Calculated properties

Zr2Zn in I4/mmm, No. 139; r²SCAN; formation energy: -0.20 eV per atom
ScNbOs2 in Fm-3m, No. 225; r²SCAN; energy above competing phases: -75 meV/atom; states at Fermi level: 0.12 per eV per atom
Na2Ti3O7 in P21/m, No. 11; r²SCAN; static dielectric constant: 25.8
NaNbSi2O7·3H2O in P1, No. 1; PBE0; formation energy: -1.97 eV per atom